Computed values

compound, symmetry, theory, result, experiment
Bi₂PdO₄, P4/ncc, Boltzmann equation in r²SCAN, "r2SCAN BTE coherent share of κ_lat at 300 K 5.00 %; lattice thermal conductivity anisotropy ratio κ_max/κ_min at 300 K (BTE, r2SCAN) 1.17; lattice contribution to the thermal conductivity along the least conducting axis at 300 K, calculated by solving the BTE with the r²SCAN functional 4.85 W/(m K); mean phonon Γ/ω at 300 K (r2SCAN BTE) 2.20 %; mean κ_lat at T = 300 K obtained by solving the phonon Boltzmann equation with r2SCAN force constants 5.12 W/(m K)", -
orthorhombic FeSi₂, -, Boltzmann equation in r²SCAN, "r2SCAN BTE coherent share of κ_lat at 300 K 2.73 %; lattice thermal conductivity anisotropy ratio κ_max/κ_min at 300 K (BTE, r2SCAN) 1.02; lattice contribution to the thermal conductivity along the least conducting axis at 300 K, calculated by solving the BTE with the r²SCAN functional 26.59 W/(m K); average frequency-normalised phonon broadening at 300 K at the r2SCAN level 0.3 %; mean κ_lat at T = 300 K obtained by solving the phonon Boltzmann equation with r2SCAN force constants 26.91 W/(m K)", thermal conductivity = 4 W/(m K) (300 K)
ilmenite CdTiO3, R-3, Boltzmann equation in r²SCAN, "r2SCAN BTE coherent share of κ_lat at 300 K 6.77 %; lattice thermal conductivity anisotropy ratio κ_max/κ_min at 300 K (BTE, r2SCAN) 1.16; lattice contribution to the thermal conductivity along the least conducting axis at 300 K, calculated by solving the BTE with the r²SCAN functional 5.57 W/(m K); mean phonon Γ/ω at 300 K (r2SCAN BTE) 2.88 %; r2SCAN direction-averaged lattice thermal conductivity κ_L at 300 K 6.17 W/(m K)", -
Cu2TeS, P-4m2, Boltzmann equation in r²SCAN+rVV10, r2SCAN BTE coherent share of κ_lat at 300 K 1.18 %; mode-averaged phonon linewidth normalized by frequency at 300 K in r2SCAN with van der Waals corrections 2.1 %, -
MgSnAsP, I2₁2₁2₁, Boltzmann equation in r²SCAN+rVV10, r2SCAN BTE coherent share of κ_lat at 300 K 0.64 %; lattice thermal conductivity anisotropy κ_max/κ_min at 300 K (dispersion-corrected r2SCAN) 1.07; lowest directional κ_L at 300 K (r2SCAN+vdW) 12.28 W/(m K); mode-averaged phonon linewidth normalized by frequency at 300 K in r2SCAN with van der Waals corrections 0.8 %; mean κ_lat at T = 300 K obtained by solving the phonon Boltzmann equation with r2SCAN force constants 12.75 W/(m K), -
MnGa2S4, I-4, Boltzmann equation in r²SCAN, r2SCAN BTE coherent share of κ_lat at 300 K 0.62 %; mean phonon Γ/ω at 300 K (r2SCAN BTE) 0.94 %, -
In₂Te₂S, Cc, Boltzmann equation in r²SCAN+rVV10, "r2SCAN BTE coherent share of κ_lat at 300 K 2.42 %; lattice thermal conductivity anisotropy ratio κ_max/κ_min at 300 K (BTE, r2SCAN) 1.72; lattice contribution to the thermal conductivity along the least conducting axis at 300 K, calculated by solving the BTE with the r²SCAN functional 1.64 W/(m K); mean phonon Γ/ω at 300 K (r2SCAN BTE) 1.85 %; mean κ_lat at T = 300 K obtained by solving the phonon Boltzmann equation with r2SCAN force constants 2.19 W/(m K)", -
In4AsP3, Amm2, Boltzmann equation in r²SCAN+rVV10, "r2SCAN BTE coherent share of κ_lat at 300 K 0.22 %; lattice thermal conductivity anisotropy ratio κ_max/κ_min at 300 K (BTE, r2SCAN) 1.12; lattice contribution to the thermal conductivity along the least conducting axis at 300 K, calculated by solving the BTE with the r²SCAN functional 32.59 W/(m K); mean phonon Γ/ω at 300 K (r2SCAN BTE) 0.59 %; isotropically averaged lattice contribution to the thermal conductivity at 300 K (vdW-corrected r2SCAN) 33.9 W/(m K)", -
AgCdAlTe₃, Cm, Boltzmann equation in r²SCAN+rVV10, r2SCAN BTE coherent share of κ_lat at 300 K 3.56 %; lattice thermal conductivity anisotropy κ_max/κ_min at 300 K (dispersion-corrected r2SCAN) 1.29; lowest directional κ_L at 300 K (r2SCAN+vdW) 1.59 W/(m K); mode-averaged phonon linewidth normalized by frequency at 300 K in r2SCAN with van der Waals corrections 3.3 %; mean κ_lat at T = 300 K obtained by solving the phonon Boltzmann equation with r2SCAN force constants 1.77 W/(m K), -
BaYAgTe₃, Cmcm, Boltzmann equation in r²SCAN+rVV10, "r2SCAN BTE coherent share of κ_lat at 300 K 8.51 %; lattice thermal conductivity anisotropy ratio κ_max/κ_min at 300 K (BTE, r2SCAN) 2.04; lattice contribution to the thermal conductivity along the least conducting axis at 300 K, calculated by solving the BTE with the r²SCAN functional 0.97 W/(m K); mean phonon Γ/ω at 300 K (r2SCAN BTE) 2.33 %; mean κ_lat at T = 300 K obtained by solving the phonon Boltzmann equation with r2SCAN force constants 1.41 W/(m K)", -
chalcopyrite ZnSiAs2, I-42d, Boltzmann equation in r²SCAN, "r2SCAN BTE coherent share of κ_lat at 300 K 1.00 %; lattice thermal conductivity anisotropy ratio κ_max/κ_min at 300 K (BTE, r2SCAN) 1.08; lattice contribution to the thermal conductivity along the least conducting axis at 300 K, calculated by solving the BTE with the r²SCAN functional 20.80 W/(m K); mean phonon Γ/ω at 300 K (r2SCAN BTE) 0.50 %; r2SCAN direction-averaged lattice thermal conductivity κ_L at 300 K 22.0 W/(m K)", thermal conductivity = 14 W/(m K) (298 K)
MgCdSe₂, Pmn2₁, Boltzmann equation in r²SCAN+rVV10, "r2SCAN BTE coherent share of κ_lat at 300 K 2.00 %; lattice thermal conductivity anisotropy ratio κ_max/κ_min at 300 K (BTE, r2SCAN) 1.37; lattice contribution to the thermal conductivity along the least conducting axis at 300 K, calculated by solving the BTE with the r²SCAN functional 4.16 W/(m K); mean phonon Γ/ω at 300 K (r2SCAN BTE) 1.40 %; isotropically averaged lattice contribution to the thermal conductivity at 300 K (vdW-corrected r2SCAN) 4.9 W/(m K)", -
MgCd2ZnTe4, I-4, Boltzmann equation in r²SCAN+rVV10, r2SCAN BTE coherent share of κ_lat at 300 K 1.60 %; lattice thermal conductivity anisotropy κ_max/κ_min at 300 K (dispersion-corrected r2SCAN) 1.08; lowest directional κ_L at 300 K (r2SCAN+vdW) 4.38 W/(m K); mode-averaged phonon linewidth normalized by frequency at 300 K in r2SCAN with van der Waals corrections 1.5 %; mean κ_lat at T = 300 K obtained by solving the phonon Boltzmann equation with r2SCAN force constants 4.61 W/(m K), -
Cu2ZrTe2Se, C2/m, Boltzmann equation in r²SCAN, "r2SCAN BTE coherent share of κ_lat at 300 K 3.99 %; lattice thermal conductivity anisotropy ratio κ_max/κ_min at 300 K (BTE, r2SCAN) 2.55; lattice contribution to the thermal conductivity along the least conducting axis at 300 K, calculated by solving the BTE with the r²SCAN functional 1.42 W/(m K); mean phonon Γ/ω at 300 K (r2SCAN BTE) 2.40 %; r2SCAN direction-averaged lattice thermal conductivity κ_L at 300 K 2.42 W/(m K)", -
Y₂PtSe, Cmcm, Boltzmann equation in r²SCAN, r2SCAN BTE coherent share of κ_lat at 300 K 3.68 %; average frequency-normalised phonon broadening at 300 K at the r2SCAN level 1.2 %, -
spinel CdIn2O4, Fd-3m, Boltzmann equation in r²SCAN, "r2SCAN BTE coherent share of κ_lat at 300 K 3.23 %; lattice thermal conductivity anisotropy ratio κ_max/κ_min at 300 K (BTE, r2SCAN) 1.00; lattice contribution to the thermal conductivity along the least conducting axis at 300 K, calculated by solving the BTE with the r²SCAN functional 16.48 W/(m K); mean phonon Γ/ω at 300 K (r2SCAN BTE) 1.42 %; r2SCAN direction-averaged lattice thermal conductivity κ_L at 300 K 16.48 W/(m K)", -